First-principles data

* monoclinic ZrO2 in P21/c, Mn on Zr's site, charge -1, spin 2, about C1 symmetry, nucleus: Zr with 7 O at 2.06 to 2.31 Å, 3.3 Å from the atom with the most spin: HSE net unpaired spin inside the atomic Voronoi polyhedron 0.005 electrons, s contribution to the site's PAW-sphere spin magnetisation 0.001 electrons, atomic d spin population ρ$_d$ (PAW sphere) 0.004 electrons
* missing O atom with S added, near the boundary of amorphous SiO$_2$ on amorphous InGaZnO$_4$, 3.3 Å deep in a-InGaZnO$_4$, measured from interface 1: HSE (remark: one site in one model; the passivant doesn't stay bonded at the defect; this method missed its lab check) isotropic S-33 hyperfine coupling constant of the atom with the largest spin density, charge state +5 30.0 MHz
* amorphous In-Zn oxide (In:Zn = 1:3), In atom (neighbours O at 2.08, 2.09, 2.17, 2.26, 2.28 and 2.28 Å; nearest metal Zn at 3.01 Å; 2.67 Å from the defect) at interstitial H (charge +1; as a hydroxyl; nearest metals Zn at 2.4 Å, Zn at 2.5 Å, In at 2.6 Å, In at 2.7 Å and In at 2.7 Å): r²SCAN (remark: not checked against measurements; a learned potential made the glass; without the cell's charged background, about 0.2 eV higher per unit of positive charge; with the core hole its sign may differ) initial-state contribution to the In 1s binding energy shift from the average over In atoms in the defect-free film -0.27 eV, initial-state In 1s core-level binding energy shift relative to the same atom in the defect-free structure 0.30 eV
* M-phase (P21/c) ZrO$_2$ (001) film with 6 layers of metal ions and vacuum on both sides, 2×1 in-plane supercell, bare slab, 1 Al replacing Zr plus 1 F replacing O in a 54 Å² cell, dopants one cation layer below the surface: LDA on r²SCAN+rVV10 geometries (remark: the same calculation in r2SCAN+rVV10 missed its lab check) Al segregation energy with respect to the middle of the slab (negative values favor segregation) -0.517 eV per Al
* amorphous In-Ga-Zn oxide (In:Ga:Zn = 2:1:1), 12 O atoms (those within 4 Å of the defect) at interstitial H (charge -1; as H on metal; nearest metals In at 1.8 Å, In at 2.1 Å, In at 2.8 Å, Ga at 3.1 Å and In at 3.2 Å): r²SCAN (remark: not checked against measurements; a learned potential made the glass; usually not the lowest form at this charge; without the cell's charged background, about 0.2 eV higher per unit of positive charge) average initial-state O 1s core-level binding energy shift relative to the same atoms in the defect-free structure -0.17 eV
* a-HfO$_2$-coated a-InGaZnO$_4$, O atom (bonded to 1 Ga at 1.80 Å, 1 Hf at 1.98 Å and 1 In at 2.23 Å; 2.2 Å from the defect's centre; 0.8 Å into the amorphous InGaZnO4 from the interface) at an O vacancy (charge +2; 0.9 Å into the amorphous InGaZnO4 from the interface) in a stack: PBEsol ΔSCF on HSE06 geometries (remark: atoms' shifts narrowly missed their lab check; one small model of the interface; includes a wider rearrangement of the stack) O 1s chemical shift from the average binding energy in the bulk-like region of the amorphous InGaZnO$_4$ in the absence of the defect 0.19 eV, initial-state contribution to the O 1s core-level shift relative to the mean line position inside defect-free amorphous InGaZnO$_4$ 0.01 eV, total minus initial-state O 1s BE shift, both measured from the mean line inside the amorphous InGaZnO$_4$ with the defect absent 0.18 eV
* adsorbed O on Si-terminated tetragonal MoSi$_2$(112), least tightly bound of 8 adsorbed O per cell (9.7 per nm²), on its energetically most favorable site, with the others kept on the surface: rev-vdW-DF2 (remark: the layer reconstructs the surface, and other reconstructions may be lower; metastable, as a structure with another adatom moved lies lower) perpendicular height of oxygen measured from the outermost atoms of the clean surface 1.04 Å, closest oxygen–silicon contact distance 1.68 Å, r(O···O) to the closest other O in the layer 2.57 Å, partial charge on O from Bader analysis -1.58 e
* Ta in Im$\bar{3}$m, cubic, Zn interstitial migration: PBEsol on r²SCAN geometries (remark: the same calculation in r2SCAN missed its lab check) E$_{saddle}$,max − E$_{sub}$ 3.86 eV
* perovskite CaTiO$_3$:La,Sc (4 La_Ca + 4 Sc_Ti per 8 f.u.), one special quasirandom structure, stress-free geometry, space group P1, pseudocubic a ≤ b ≤ c, mechanically clamped single domain at 0 K: GGA-PBEsol (remark: the same calculation in r2SCAN+rVV10 missed its lab check; the perovskite cell's tilts and polarity may come from its cation order; functionals disagree over twofold along one direction; the cell is polar, so this may be a frozen ferroelectric's response; r2SCAN+rVV10 overestimates undoped CaTiO3's permittivity) smallest principal value of the zero-frequency dielectric tensor 43.4, second-largest principal static dielectric constant 59.6, max. principal static k-value 67.6
* HfO$_2$ in the polar orthorhombic Pca2_1 structure with N substituted on 3.12% and F on 3.12% of the anion sites, unclamped Hf$_{32}$O$_{60}$N$_2$F$_2$ supercell, homogeneous polarization inversion that interconverts the polar and nonpolar layers: r²SCAN+rVV10 mean anion shift relative to the cation sublattice 0.545 Å, anion effective charge Z$_{eff}$ averaged over its displacement -1.93 e
* anatase cell of 16 TiO$_2$ units with 1 Ga and 1 Sb occupying Ti positions, lowest-energy ordering found, zero-stress cell, space group Pm, a and b of the ideal anatase cell chosen so that a ≤ b, single domain at 0 K under fixed strain: DFT-LDA (remark: the same calculation in r2SCAN+rVV10 missed its lab check) large-signal ε$_r$ (E ∥ b, ±1 MV/cm) 45.4, ΔP$_b$ at 1 MV/cm (stiffer polarity) 3.92 μC cm⁻², energy storage density at 1 MV/cm along b, in the stiffer direction 1.96 J/cm³, P$_{ind}$ along b at 1 MV/cm (softer field polarity) 3.94 μC cm⁻², stored energy density at 1 MV/cm along the b axis for the softer field polarity 1.97 J/cm³
* the reaction NH3* + Br* → NH2* + HBr* on Si-terminated Mo5Si3(110): RPBE//rev-vdW-DF2 activation barrier from reactants adsorbed at infinite separation 1.55 eV
* α-cristobalite SiO2(101) with 2.4 OSiMe3 and 2.4 OH per nm², band of the symmetric Si-C stretch of CH3 bonded to Si (one mode per cell) at the reacting site after the step O-H* + SiMe3(NMe2) → O-SiMe3* + HNMe2, 1.6 nm² cell: GGA-PBEsol (remark: not checked against measurements; one of several forms of this termination; the product may have lower forms; less sure, as it couples to atoms that were held) surface-normal component of the infrared intensity per cell 4.7 km/mol
* elementary step WOF$_4$* → WOF$_3$* + F* on the Si termination of tetragonal WSi$_2$(112) at 7.2 nm⁻² H precoverage, surface cell area 1.24 nm²: optB88-vdW//rev-vdW-DF2 (remark: the same calculation in rev-vdW-DF2 missed its lab check on clean surfaces' barriers; the barrier may be too high, as the path starts above the reactants' lowest state; the layer rearranges into a higher form than its reference, and a lower one may exist; it binds differently on the clean surface; the clean surface's value is doubtful) transition-state energy relative to that on the clean surface, both referenced to the gas phase 0.69 eV
* elementary step Ta(CH$_3$)$_3$Cl$_2$* → Ta(CH$_2$)(CH$_3$)$_2$Cl$_2$* + H* on Al$_3$Ta(110) (Al termination) with CH$_3$CH(CH$_2$)CH$_3$ pre-adsorbed at 3.6 per nm², surface cell area 1.4 nm²: optB88-vdW//rev-vdW-DF2 (remark: the same calculation in rev-vdW-DF2 missed its lab check on clean surfaces' barriers; the layer rearranges into a higher form than its reference, and a lower one may exist) barrier height from the adsorbed reactant to the transition state 1.65 eV, E$_a$,app (from the gas-phase reactant) 0.96 eV
* aqueous Si-Si cleavage reaction between HF and the Si(SiH$_3$)(OH)$_2$-SiH$_3$ cluster model of silicon, no added explicit waters, c(etchant) = 1 mol dm⁻³, adduct-free direct pathway: LC-ωPBE-D3(BJ)/SMD//B3LYP-D4 (remark: this method missed its lab check) ΔG$_{RC}$ relative to isolated reactants (T = 25 °C) 4.2 kJ/mol, Gibbs energy of the transition state relative to the separated reactants (Si-F forming, Si-Si breaking and H transfer, 25 °C) 157.1 kJ/mol, free energy of the product complex with respect to the isolated reactants at 25 °C -123.8 kJ/mol
* wurtzite AlN in P6$_3$mc, hexagonal, S replacing N neighboring a N self-interstitial (S$_{\mathrm{N}}$–N$_{\mathrm{i}}$), charge 0, Cs symmetry, local vibrational mode: the 2nd highest of 2: RPBE at r²SCAN's lattice (remark: may lie within the host's longitudinal optical band) harmonic wavenumber for a supercell of 72 lattice sites with single-k-point sampling 912 cm⁻¹
* clean InP(110), surface In atom (bonded to 3 P, and to O of the adsorbate; 0.4 Å below the adsorbate-free surface's top heavy atom) beside reacted H2O2 (split into O (on P) and H2O (on In)), adsorbate coverage of 0.68 per nm²: r²SCAN ΔSCF on r²SCAN+rVV10 geometries (remark: its lab check passed, but had no case like this; other products may be lower) ΔBE(In 3d5/2) vs. the substrate peak -0.02 eV, In 3d5/2 CLS in the initial-state approximation, relative to the substrate peak -0.31 eV, final-state term of ΔE$_B$(In 3d5/2) relative to the substrate peak 0.29 eV
* the aqueous cleavage of the Ge-N bond of GeF3-NHGe(OH)3 (a cluster model of the oxidised surface of a nitride of Ge) by H2O2 (keeping its O-O bond), 3 further explicit waters, etchant at 1 mol/L, associative path: LC-ωPBE-D3(BJ)/SMD//B3LYP-D4 (remark: this method missed its lab check; rough, as its top isn't a saddle) Gibbs free energy barrier at 25 °C (largest rise from the reactants or any preceding minimum, including off-path minima) 55.0 kJ/mol, log10 of the pseudo-first-order Eyring rate constant per bond in s⁻¹ at 25 °C and 1 mol/L etchant 3.2
* amorphous In-Ga-Zn oxide (In:Ga:Zn = 1:3:2), Ga atom (bonded to 4 O; 3.63 Å from the defect) at an O vacancy (charge 0; the missing O was bonded to 1 In and 2 Zn; nearest metals Zn at 1.8 Å, In at 1.8 Å, Zn at 1.8 Å, In at 3.4 Å and In at 3.4 Å): LAK on r²SCAN geometries (remark: such values missed their lab check; a learned potential made the glass) C_Q (e²qQ/h) of ⁷¹Ga 19.6 MHz
* the gas-phase protolysis WH2Cp2 + HN(CH3)2 → WH(N(CH3)2)Cp2 + H2: transition-state theory with Eckart tunneling on PW6B95-D3(BJ)//ωB97X-D3(BJ) (remark: the same calculation in ωB97M-V missed its lab check on rates) log10(k$_∞$/cm³ molecule⁻¹ s⁻¹) at 100 °C -52.1, log10(k$_∞$/cm³ molecule⁻¹ s⁻¹) at 200 °C -44.2, log10(k$_∞$/cm³ molecule⁻¹ s⁻¹) at 300 °C -39.1, log10(k$_∞$/cm³ molecule⁻¹ s⁻¹) at 400 °C -35.4
* IrSi in Pnma, orthorhombic, Ag diffusion by exchange with a vacancy, substitutional on the Ir site, paired with an Ir vacancy, b < a < c setting: PBEsol on r²SCAN geometries (remark: not checked against measurements) solute–vacancy binding energy (positive = attractive) 0.06 eV
* the reaction acac* + O* → CH3C(O)CHC(CH2)O* + OH* on Rh(100), acac: acetylacetonate: optB88-vdW//rev-vdW-DF2 (remark: the same calculation in rev-vdW-DF2 missed its lab check) activation barrier from reactants adsorbed at infinite separation 0.87 eV
* amorphous In-Ga-Zn oxide (In:Ga:Zn = 1:2:1), O atom (bonded to 2 In and 1 Ga at 1.82 to 2.18 Å), defect-free, quenched sample 6: HSE06 on r²SCAN geometries (remark: such values missed their lab check; a learned potential made the glass) ¹⁷O quadrupolar coupling constant C_Q 5.52 MHz
* amorphous gallium zinc oxide with an atomic Ga:Zn ratio of 5:1, O atom (bonded to 3 Ga; 3.90 Å from the defect) at an O vacancy (charge 0; the missing O was bonded to 3 Ga; nearest metals Ga at 1.6 Å, Ga at 1.7 Å, Ga at 2.3 Å, Ga at 3.2 Å and Ga at 3.3 Å): HSE06 on r²SCAN geometries (remark: such values missed their lab check; a learned potential made the glass; includes a lasting rearrangement of the glass) ¹⁷O quadrupolar coupling constant C_Q 6.03 MHz
* TiTaN$_2$ in I4$_1$/amd, tetragonal, Sn diffusion by exchange with a vacancy, atomically ordered alloy, impurity substituting for nitrogen and paired with a vacant nitrogen site: r²SCAN Bader charge on Sn in the most stable configuration -1.00 e, Sn magnetic moment in the lowest-energy configuration 0 μB, defect-induced volume change upon relaxation, lowest-energy state 19.3 Å3, shortest Sn-Ti distance in the lowest-energy state 2.37 Å, shortest Sn-Ta distance in the lowest-energy state 2.55 Å, shortest Sn-N distance in the lowest-energy state 2.88 Å
* Ga$_3$AlP$_4$ in P$\bar{4}$3m, cubic, K at an interstitial site (K$_{\mathrm{i}}$), ordered alloy, under the most favorable growth conditions for the defect, Δμ_K = -0.66 eV relative to the elemental phase: r²SCAN with HSE06 band edges (remark: a lower state may be missing; not checked against measurements) E$_f$(q = +1, E$_F$ = E$_{VBM}$) 3.09 eV, formation energy with the Fermi level at midgap 4.23 eV
* loss of one H atom from adsorbed CH$_3$CH(CH$_3$)OH to the Mo(110) surface, leaving CH$_3$CH(CH$_2$)OH* and H*, at an oxygen precoverage of 10.7 atoms per nm², surface cell area 1.12 nm²: harmonic transition-state theory on RPBE//rev-vdW-DF2 (remark: the layer has a lower arrangement that the search missed; the barrier may be too high, as the path starts above the reactants' lowest state; any barrier to entering the layer is left out; may be too fast, as any rise to the separated fragments isn't counted) log₁₀ of the reaction probability per gas-surface collision at 300 °C, without blocking by the layer -19.0
* subsurface interstitial N under the stepped Ru(10-15) surface, 1.0 N atoms/nm², most stable site up to 2.15 Å deep: r²SCAN+rVV10 on rescaled rev-vdW-DF2 geometries (remark: the same calculation in rev-vdW-DF2 missed its lab check on pure metals) energy of absorption per N atom from NH$_3$ gas with release of 3/2 H$_2$ gas (negative if exothermic) 1.27 eV, energy referenced to nitrogen adsorbed on the surface 1.76 eV
* amorphous InGaZnO_x (In/Ga/Zn molar ratio 3/1/2), hydroxyl's O at interstitial H (charge -1; with two electrons trapped on metals): LAK ΔSCF on r²SCAN geometries (remark: a learned potential made the glass; without the cell's charged background, about 0.2 eV higher per unit of positive charge; most sites may ionize in a larger cell; some sites aren't minima in HSE06; some sites include a lasting rearrangement of the glass; most sites are probably less stable than at charge +1) site-averaged O 1s CLS (28 sites, site BE minus mean O BE in the defect-free film) 1.41 eV, O 1s chemical shift with respect to the average O 1s binding energy in the defect-free film, lowest of 28 sites 0.48 eV, highest O 1s core-level shift among 28 sites, relative to the mean O 1s binding energy of the defect-free film 2.48 eV, chemical shift of the O 1s binding energy with respect to its average in the defect-free film, averaged over the 8 O atoms bound to 2 In and 1 Zn 1.52 eV, chemical shift of the O 1s binding energy with respect to its average in the defect-free film, averaged over the 5 O atoms bound to 1 In and 1 Ga 1.58 eV, mean O 1s binding energy of the 3 sites bound to 1 In, 1 Ga and 1 Zn minus that of all O atoms in the defect-free film 2.03 eV
* 4H-SiC, Be replacing Si neighboring P replacing C (Be$_{\mathrm{Si}}$–P$_{\mathrm{C}}$), most stable configuration of each charge state: HSEsol (remark: not checked against measurements) algebraically smallest eigenvalue of P$_{ij}$, the elastic dipole tensor, in the 0 charge state (positive if the crystal expands) 4.8 eV, intermediate eigenvalue of the elastic dipole tensor in charge state 0 (positive for lattice expansion) 14.2 eV, maximum eigenvalue of the elastic dipole tensor P$_{ij}$ for q = 0 (positive = expansive) 14.7 eV
* Si-I, substitutional Bi dopant (Bi$_{\mathrm{Si}}$), net charge 0, spin state S = 1/2, defect symmetry ~Td: DD-PBE0 on HSE06 geometries (remark: the cell is far too small for this state) integrated spin density summed over all Bi sites 0.01 electrons, integrated spin density summed over all Si sites 0.99 electrons